With r²SCAN, we obtain for hexagonal iron diboride (FeB2) in P6/mmm a magnetic moment of 1.1 μB/atom.
Calculations on rhombohedral Cr4RuC4 in R3m with r²SCAN yield a volume of 9 Å³/atom.
With HSEsol, we obtain for cubic LuPtP in F-43m a magnetic moment of 0.0 μB/atom.
With r2SCAN+rVV10, we obtain for orthorhombic BiSb2As in Pmn21 a density of 7.50 g/cm³, a cohesive energy of 2.80 eV/atom and a states at Fermi level of 0.049 per eV per atom.
With HSE, we obtain for Pd3Pt5Se8 in P2/m a calculated band gap of 0.6 eV.
With r2SCAN+rVV10, we obtain for tetragonal In4Ga4GeSiTe8 in P-4 a formation energy of -0.3 eV/atom.
With r²SCAN, we obtain for the (11-21) surface plane of trigonal La3Ga3Al2SnO14 in P321 (alternative termination) a surface energy of 1.4 J/m2.
With r²SCAN, we obtain for tetragonal ZnGa3Al4 in P4/mmm a magnetic moment of 0.0 μB/atom.